a 5-atom Fe cluster on Ti(0001) (lowest form found, unreacted with the surface) was studied in r2SCAN+rVV10 (remark: this method missed its lab check; a larger cell may hold a lower, longer shape; rests on an intact structure that is metastable against reacting with the surface; the slab's magnetism may be an artefact; its magnetic state differs between methods), where its energy cost of dividing into two surface-bound clusters with 3 and 2 atoms equals 0.66 eV.